With PBE+D3(BJ), we obtain for wurtzite lithium chloride (remark: doubtful: it includes the strain energy of another functional's geometry) an enthalpy of formation of -1.97 eV per atom. In the lab, LiCl (Fm-3m) shows a formation enthalpy of -97.7 kcal/mol (single crystal, 298 K).

With BLYP, we obtain for In3GaSb4 (space group Pm, monoclinic) (remark: doubtful: it includes the strain energy of another functional's geometry) an enthalpy of formation of -0.15 eV per atom.

With r2SCAN+D4, we obtain for Ga2NAs (space group P3m1, trigonal) (remark: doubtful: it includes the strain energy of another functional's geometry) an enthalpy of formation of -0.20 eV per atom.

Calculations on GeSiO4 (space group C2, monoclinic) with PBEsol yield an enthalpy of formation of -2.27 eV per atom.

With PBEsol, we obtain for SnGeO4 (space group I-4m2) an enthalpy of formation of -1.66 eV per atom.

With r2SCAN, we obtain for TiSiO4 (space group P2/c) (remark: doubtful: it includes the strain energy of another functional's geometry) an enthalpy of formation of -3.05 eV per atom.

With PBEsol, we obtain for hexagonal Pd2Ge (space group P-62m) an enthalpy of formation of -0.58 eV per atom.

With AM05, we obtain for W3Au (space group Fm-3m, cubic) an enthalpy of formation of 0.55 eV per atom.

With PBEsol+D3(BJ), we obtain for Cs3KTl4O4 (space group P1) (remark: doubtful: it includes the strain energy of another functional's geometry) an enthalpy of formation of -1.04 eV per atom.

Calculations on WTaSi4 (space group Cmmm, orthorhombic) with PBE yield an enthalpy of formation of -0.37 eV per atom.

With LDA, we obtain for Cs2NbSbO6 (space group Fm-3m) an enthalpy of formation of -2.20 eV per atom.

With vdW-DF-cx, we obtain for CoNiAl2 (space group P21) (remark: doubtful: it includes the strain energy of another functional's geometry) an enthalpy of formation of -0.53 eV per atom.

With PBE, we obtain for PtMo3Te4Se4 (space group Pm, monoclinic) (remark: doubtful: it includes the strain energy of another functional's geometry) an enthalpy of formation of -0.29 eV per atom.

With PBE, we obtain for PdPtS2 (space group P2/m) an enthalpy of formation of -0.40 eV per atom.

Calculations on CuPt-ordered Ga2AsSb (space group R3m, rhombohedral) with AM05 (remark: doubtful: it includes the strain energy of another functional's geometry) yield an enthalpy of formation of -0.19 eV per atom.

Calculations on HfZrW4 (space group F-43m, cubic) with optB88-vdW (remark: doubtful: it includes the strain energy of another functional's geometry) yield an enthalpy of formation of -0.16 eV per atom.